- (-111)-oriented monoclinic HfO<sub>2</sub> with a hydroxylated surface holding 2.3 terminal OH, 2.3 bridged OH and 2.3 H<sub>2</sub>O per square nanometre, surface O atom (bonded to H and 2 Hf, and to Ti of the adsorbate; 1.0 Å below the adsorbate-free surface's top heavy atom) beside the adsorbed product of the step O-H* + Ti(OiPr)4 → O-Ti(OiPr)3* + iPrOH, coverage 0.76 per nm²: r2SCAN on r2SCAN+rVV10 geometries (remark: the product may have lower forms) Bader atomic charge q(O) in the electronic ground state -1.31 e, final-state Bader charge of O, including the core-hole charge -0.87 e
- OCH<sub>3</sub>-terminated α-cristobalite SiO<sub>2</sub>(101) (4.9 OCH<sub>3</sub>/nm²), surface O atom (bonded to H and Si; donating an H bond to N; 0.8 Å below the adsorbate-free surface's top heavy atom) beside reacted aniline (split into C7H9N (with CH3 from the slab, with no bond to the surface) and H (on O)), coverage 0.61 per nm²: r2SCAN on r2SCAN+rVV10 geometries (remark: other products may be lower) Bader atomic charge q(O) in the electronic ground state -1.52 e, final-state Bader charge of O, including the core-hole charge -0.87 e